DFT results

When Hf₃Al [Pm3̄n, No. 223] is calculated with AM05, the density of states within about 0.2 eV of the Fermi level is 0.960 states/eV per atom, the shear modulus (Hill average) is 60.95 GPa, the Young's modulus (Hill average) is 155.8 GPa, the elastic constant C11 is 229.9 GPa, the elastic constant C12 is 60.75 GPa and the elastic constant C44 is 48.83 GPa.

We ran DFT (PBEsol) on IrCo6 [R-3m] and found that its formation energy is 0.09 eV/atom.

We ran DFT (PBEsol) on Ag₃NbSe₃Te [R3m, No. 160] and found that its volume is 28.7 Å³/atom.

We ran r2SCAN meta-GGA on Co₄Pt₃ [Imm2, No. 44] and found that its theoretical band gap is 0.00 eV.

When AgCu₃Au₃ [I4mm, No. 107] is calculated with r2SCAN meta-GGA, the formation energy is -0.01 eV/atom.

When SeO₂ (selenious anhydride) [Pmc2₁, No. 26] ((010)-plane biaxial strain: -1%) is calculated with HSE06+BSE, the binding energy of the lowest direct exciton is 1.271 eV, the energy of the lowest bright exciton is 4.286 eV, the onset of strong absorption (10 per μm) is 4.113 eV, the reflectance at 589 nm is 13.21 % and the refractive index at 589 nm is 2.142. In experiments on unstrained SeO2 (P42/mbc), the refractive index is 1.76 (at 589 nm).

When Rb₃NbO₄ [I4̄2m, No. 121] is calculated with HSE06 hybrid DFT, the theoretical smallest direct gap is 4.766 eV, the shear modulus (Hill average) is 9.34 GPa, the Young's modulus (Hill average) is 25.38 GPa, the elastic constant C11 is 41.14 GPa, the elastic constant C12 is 22.60 GPa and the elastic constant C13 is 25.89 GPa.

When PbCu₃Te₂Se₂ [Fmm2, No. 42] is calculated with DFT (PBEsol), the elastic Debye temperature is 176.1 K.

We ran HSE06 hybrid DFT on PbZnSTe [I-4m2] (on the lattice of PbCdSTe) (remark: doubtful) and found that its theoretical smallest direct gap is 1.413 eV.

When Mg₂ScVO₆ [R3, No. 146] is calculated with r2SCAN meta-GGA, the theoretical smallest direct gap is 2.606 eV.

When Tl4SiGeS10 [P1] (on the lattice of In4SiGeS10) is calculated with r2SCAN meta-GGA, the theoretical smallest direct gap is 1.406 eV.

When SrPbO₂ [P3̄m1, No. 164] is calculated with DFT (PBEsol), the lowest optical phonon at the zone centre (negative if imaginary) is 43.85 cm⁻¹.